crystal	space group	functional	remark	elastic stiffness c11 [GPa]	elastic stiffness c12 [GPa]	elastic stiffness c13 [GPa]	elastic stiffness c33 [GPa]	elastic stiffness c44 [GPa]
AsPt<sub>5</sub>Si	P4/mmm	r²SCAN	doubtful: the cell is unstable against strain in DFT	194.1	279.4	177.2	261.4	13.43